rev-vdW-DF2 gives the band of the Ge-Cl stretch of Cl bonded to Ge (one mode per cell) at the reacting site after the step SiH2Cl2(g) → SiH2Cl* + Cl* (at two bonded surface atoms (bare Ge and bare Ge)) on otherwise H-covered Si(110) (1.3 nm² cell) (remark: the product may have lower forms) a mean length of the stretching bonds of 2.228 Å. r2SCAN+rVV10 gives the band of the O-H stretch of hydrogen-bonded OH bonded to Hf and Si (one mode per cell) at the reacting site before the step O-HfBr3* + H2S → O-HfBr2(SH)* + HBr (earlier: HfBr4 binds at O-H and loses Br as HBr) on Q³ α-cristobalite SiO2(101) surface (4.9 SiOH nm⁻²) (A_cell = 1.6 nm²) a mean length of the stretching bonds of 0.979 Å, a Cartesian force constant between the bond's two atoms (along the bond) of 42.4 eV/Å² and a hydrogen-bond length from H to O of 2.11 Å.